Computed values

TaSn2Se6 [P-3m1], +3% biaxial strain in the (0001) plane; DFT (LDA); near-Fermi-level density of states (DOS, window half-width ≈ 0.2 eV) 0.312 states/eV per atom
Ba2SnTiO6 [Amm2], -1.5% uniaxial strain along [010]; DFT-PBEsol; maximum distance from Ba to its first-shell neighbors 2.983 Å; ⟨ε⊥⟩ 0.298 %
Mg4Sb2Se [P4/mmm]; DFT (LDA); lowest q = 0 optical phonon frequency ν_opt (minus sign if imaginary) -36.30 1/cm
Li2O (lithium oxide) [Fm-3m], +2% biaxial strain in the (111) plane, other dimensions held; rigid-ion Morse (force field); strain energy per atom 5.658 meV/atom; average in-plane stress (tensile positive) 5.206 GPa